PET-OMAD-S (machine-learned potential) run on K2Ag8Te3Se3 (Pmm2, orthorhombic), La_K center (19-fold site), substituted fraction x = 1/4 finished: substitution energy = -2.24 eV
DFT (LDA) run on CoMoS2Se2 (Cm, monoclinic), freestanding sheet, 2L finished: work function = 4.84 eV